Li₂V(PO₄)F₂ (P2₁/c, No. 14) by r2SCAN+U => shear elastic modulus 42 GPa, elastic modulus (E) 101 GPa
Y₂Cu₂O₅ (Pmmn, No. 59) by r2SCAN+U => shear elastic modulus 51 GPa, elastic modulus (E) 134 GPa
V₄BeB₄ (I4/mmm, No. 139) by r²SCAN => shear elastic modulus 205 GPa, elastic modulus (E) 484 GPa
Mn₃FeIr₂ (P1, No. 1) by r²SCAN => shear elastic modulus 95 GPa, elastic modulus (E) 237 GPa